DFT results

formula & space group & method & bulk modulus B0 [GPa] \\
\hline
triclinic ordered Na2BaMg0.75Zn0.25P2O8 & P-1, #2 & DFT-r2SCAN & 89 \\
LiTlBa2Mg4W2O8(PO4)4 & C2 & r²SCAN+rVV10 & 83 \\
orthorhombic InSbTeZn & Pmn2_1, #31 & r²SCAN+rVV10 & 47 \\
monoclinic ordered In0.5GaAl0.5O3 & C2/c, #15 & DFT-r2SCAN & 182 \\